Compound  Symmetry  System  Functional  Remark  Result  measured
La6TiNbBi10  P-31m  +0.5% biaxial strain in the (0001) plane  DFT (r2SCAN)  -  lattice constant a 9.885 Å; lattice constant c 6.419 Å; density 9.367 g/cm³; mean distance to the nearest neighbour 3.132 Å; shortest distance from Bi to its first shell of neighbours 2.962 Å; longest distance from Bi to its first shell of neighbours 3.638 Å  -
monoclinic Ta5Ni  C2/m, no. 12  -  PET-OMat-S (machine-learned potential)  without LO-TO splitting  highest zone-center phonon frequency 177 cm-1  -
gamma′-Ni3Al  Pm-3m  -0.8% uniaxial strain along [111]  DFT (r2SCAN)  -  calculated band gap 0.00 eV  unstrained Ni3Al (Cu3Au type, Pm-3m): band gap = 0 eV (a metal, no gap)
orthorhombic TiMo6  Fmmm, no. 69  -  DFT-PBEsol  -  lowest optical phonon at the zone centre (negative if imaginary) 63.05 cm⁻¹  -
triclinic C10H4Cl2N2S  P-1, no. 2  external pressure of 6 GPa  mTASK  doubtful  mean electron effective mass 1.43 m_e  -
monoclinic benzene (C6H6)  -  +1.5% (001) biaxial strain  PBEsol+D3(BJ)  doubtful  hole mass (harmonic mean over directions) 2.817 m_e  -
monoclinic YbHOSe  P21/m, no. 11  -  DFT-PBEsol  -  bulk modulus 73 GPa  -
rhombohedral Cr2InC  R3m, no. 160  -  r2SCAN+rVV10  -  volume 12.2 Å³/atom  -
orthorhombic Pd10CdGaAs2  Pmmm, no. 47  +1% (100) biaxial strain  PET-OMAD-S (machine-learned potential)  -  volume 15.6 Å³/atom  -
La2Co4SiGeN2  Amm2  spins ferromagnetic  DFT-PBEsol  -  density of states within about 0.4 eV of the Fermi level 0.798 states/eV per atom; spin polarisation near the Fermi level 6.15 %; largest spin moment on one atom 0.322 μB  -
tetragonal LuAuAg  I4mm, no. 107  -  DFT-PBEsol  -  bulk modulus 112 GPa  -
Sr4Li4AsPBi2  P-6m2  -  PET-MAD-S 1.6 (machine-learned potential)  -  shear modulus (Hill average) 29.06 GPa; Young's modulus (Hill average) 68.72 GPa; Poisson's ratio (Hill average) 0.182; longitudinal speed of sound in a polycrystal 3.965 km/s; transverse speed of sound in a polycrystal 2.471 km/s; elastic Debye temperature 272.9 K  -
monoclinic Ba2C2I  C2/c, no. 15  -  hybrid DFT (HSE06)  doubtful: it includes the strain energy of another functional's geometry  formation energy -0.70 eV/atom  -
tetragonal CaAuAg3  I4mm, no. 107  lattice fixed to that of CaAuCd3  WC  -  calculated band gap 0.00 eV  -
orthorhombic CrCu5  Cmmm, no. 65  -  DFT-PBEsol  -  density of states within about 0.2 eV of the Fermi level 0.492 states/eV per atom; spin polarisation near the Fermi level 3.54 %; largest spin moment on one atom 3.126 μB  -
MgAlInSiO6  R3  -  BEEF-vdW  -  formation energy -2.51 eV/atom  -
monoclinic C2H4N4  P21/c, no. 14  external pressure of 1 GPa  GW (G₀W₀@HSE06)  -  calculated band gap 8.04 eV  -
tetragonal Ba2MgHgAs4  I-4m2, no. 119  -  mBEEF  doubtful: it includes the strain energy of another functional's geometry  formation energy -0.80 eV/atom  -
NaScS2  P63/mmc  -  SevenNet-l3i5 (machine-learned potential)  -  volume 20.6 Å³/atom  -
rhombohedral AgInSn  R3m, no. 160  -  DFT (r2SCAN)  -  volume 23.3 Å³/atom  -
monoclinic Sn6Al2PN  C2/m, no. 12  -  hybrid DFT (HSE06)  -  formation energy 0.37 eV/atom  -
monoclinic HfZrSeO5  Pm, no. 6  -0.5% uniaxial deformation along [010]  r2SCAN+D3(BJ)  -  mean electron effective mass 0.55 m_e  -
orthorhombic Cd3MgS2Se2  Cmmm, no. 65  +1% uniaxial deformation along [010]  DFT (LDA)  -  volume 20.2 Å³/atom  -
tetragonal IrRhPb4  P4/mmm, no. 123  -  hybrid DFT (HSE06)  -  calculated band gap 0.00 eV  -